DFT results

Crystal, Symmetry, Case, experimental value, Method, Remark, Result
Co3 Mn1 Ti4, Im-3m, -, -, DFT (r2SCAN), -, enthalpy of formation -0.34 eV per atom
Mg2 N4 Si1 Zn2, Pbca, -, -, DFT (r2SCAN), -, density 4.13 g/cm3; E_hull (compound itself excluded from the hull) 58 meV/atom; cohesive energy (E_coh) 4.10 eV per atom
Ba1 Cr6 Ge1 Ni6 O18, R-3, (11-20) surface plane, -, DFT (r2SCAN), may be polar, surface energy 1.74 J/m²
MnSb2, Pa-3, (110) surface, -, DFT (r2SCAN), -, surface energy 0.59 J/m²
Mg1 N4 Ta2, Fd-3m, -, -, B3LYP, -, volume 12.3 Å³/atom
Ge3 S5, Cmcm, -, -, r²SCAN+rVV10, -, density 3.12 g/cm3; E_hull (compound itself excluded from the hull) 40 meV/atom; cohesive energy (E_coh) 3.78 eV per atom
Fe2 Rh1, I4/mmm, -, -, DFT (r2SCAN), -, maximum local magnetic moment 3.14 μB; volume magnetization μ0M 2.12 T; absolute value of the spin polarization at EF 55 %; ferromagnetic stabilization energy relative to the lowest competing magnetic order 158 meV per magnetic atom
Cr3 Ni3 V1, I4mm, -, -, DFT (r2SCAN), -, net magnetization 0.06 μB/atom
Mn1 Nb1 P1, Pnma, "double counting: fixed, bands: pbesol, kelvin: 600", -, "PBEsol+DMFT at 600 K with a fixed double counting, paramagnetic", -, calculated paramagnetic-phase band gap from dynamical mean-field theory 0.0 eV; m*/m_DFT from DMFT 3.20; Sommerfeld coefficient γ per formula unit from DMFT 40.2 mJ/(mol K²); largest long-lived local moment of the paramagnet along a single axis from dynamical mean-field theory 1.40 μB; largest instantaneous local magnetic moment along one axis from DMFT 2.35 μB
cesium hexachloromolybdate(IV), Fm-3m, "u: 4.5, double counting: following, bands: pbesol, kelvin: 600", -, PBEsol+DMFT at 600 K with U = 4.5 eV, -, magnetic-ion share of the DMFT DOS at the gap edge where that share is smaller (0 if gapless or if a wide band sets the gap) 0.00 %
Fe1 Ge1 Si1, P4/nmm, -, -, DFT (r2SCAN), -, bulk elastic modulus 139 GPa
BiSnF5, Pc, no spin, -, r²SCAN+rVV10, -, calculated lowest direct bandgap 4.17 eV
Ba1 Ni1 Te3, C2/m, -, -, DFT (r2SCAN), the magnetic order is undecided, net magnetization 0.04 μB/atom
Al7 F17 O2, Cc, -, -, DFT (r2SCAN), -, enthalpy of formation -3.76 eV per atom
aurous sulfide, Pn-3m, -, "density 11 g/cm³ (cubic, 298 K)", r²SCAN+rVV10, -, density 9.78 g/cm3; cohesive energy (E_coh) 3.60 eV per atom
Co1 N4 V1 Y2, P21/c, -, -, DFT (r2SCAN), -, volume 12.1 Å³/atom